First-principles data

crystal	space group	case	functional	remark	WF [eV]	lab value
MgZrSb	P4/nmm, No. 129	(100) slab, 10.8 Å thick layer	SOGGA	-	3.89	-
OsTlOCl4	C2/m	sheet, 2 layers	r2SCAN+rVV10	doubtful	6.70	-
Ti3TaW4	Cmm2	(100) surface, 7.9 Å film	r²SCAN	-	3.82	-
rock salt silver fluoride	Fm-3m, No. 225	(001) slab, 12.2 Å thick layer	rev-vdW-DF2	-	5.74	-
Rh4Co	I4/m, No. 87	(110) slab, 4.2 Å thick layer	HSE	-	4.34	-
Hf3RuPd2	P4/mmm, No. 123	(110) slab, 6.8 Å thick layer	HSE	-	4.00	-
Mg4YCu2	R-3m, No. 166	(10-11) slab, 12.2 Å thick layer	HSE	-	3.66	-
MoIrAl	-	(001) film, about 11 Å thick ({10-10} on the underlying hexagonal axes), with Ge for the outermost Al	r²SCAN	-	5.11	-
Co2Pd2Ni	R3m, No. 160	(11-20) slab, 6.5 Å thick layer	HSE	doubtful: the run may have ended in a false, metastable or unconverged electronic or spin state	4.34	-
IrGe	Pnma	(100) surface, 5.6 Å film	DFT-LDA	-	5.21	-
ZrBi	P4/nmm, No. 129	(001) slab, 12.5 Å thick layer	rMS-RPBEl	-	4.22	-
MgSc2B6	P6/mmm, No. 191	(10-10) slab, 4.7 Å thick layer	HSE	-	4.26	-
ScVFe2	P4/mmm, No. 123	(110) slab, 10.3 Å thick layer	r²SCAN	doubtful: a missing or small moment may come from starting with too little spin, or none	4.09	-
Ni7Zn3	C2/m	(110) surface, 10.3 Å film	HSE12s	doubtful	3.96	-
Nb4N5	I4/m, No. 87	(100) slab, 6.8 Å thick layer	r²SCAN	-	2.90	-
C1b MnRhSb	-	(110) slab, 4.2 Å thick layer	GGA-PBEsol	-	4.45	-
rock-salt ThN	Fm-3m	(001) surface, 12.8 Å film	r²SCAN	-	1.91	ThN (Fm-3m): work function 3.1 eV
BaLaPd2Sb2	P-3m1, No. 164	(11-20) slab, 4.6 Å thick layer	r2SCAN+SOC	-	4.13	-
plutonium diantimonide	Cmce, No. 64	(110) slab, 4.3 Å thick layer	PBEsol+SOC	-	4.11	-
ordered Mg0.5Zn0.5Sc	P4/mmm, No. 123	(110) slab, 9.4 Å thick layer	HSE	-	3.64	-
VPd	Pnma, No. 62	(110) slab, 7.9 Å thick layer	HSE	-	4.14	-
Sc2Rh4Pt2B	I4/mmm, No. 139	(101) slab, 18.4 Å thick layer	GGA-PBEsol	-	4.98	-
Ca2PdH4	I4/mmm, No. 139	(100) slab, 8.8 Å thick layer	MGGAC	doubtful	3.59	-
Y6GeTe3Se2	C2/m, No. 12	(010) slab, 12.4 Å thick layer	HSE	-	2.70	-
Ca5Ag4Zn	P4/mmm	(101) surface, 10.7 Å film	BEEF-vdW	-	3.39	-
CaLaS2	-	film, in (110) orientation,, ~12 Å thick ({100} of the parent cubic lattice), outermost Ca replaced by Pb	GGA-PBEsol	-	2.25	-
PtAg	P-3m1	(10-11) surface, 9.3 Å film	HSE	-	4.50	-
MgY4Zn2Al	R-3m, No. 166	(10-10) slab, 7.3 Å thick layer	GGA-PBEsol	-	3.35	-
titanium monosilicide	Cmmm, No. 65	(100) slab, 16.2 Å thick layer	HSEsol	-	3.89	-
ScTeI	-	bismuth atom occupying a tellurium lattice site (Bi(Te)) in a sheet, 1/12 substitution	DFT-LDA	doubtful	5.46	-
Sr3MgIn2	-	(110) film, about 9 Å thick, with Cd for the outermost In	HSE	-	2.83	-
Pd7Ni5	-	film, in (100) orientation,, roughly 11 angstroms thick	BEEF-vdW	-	5.16	-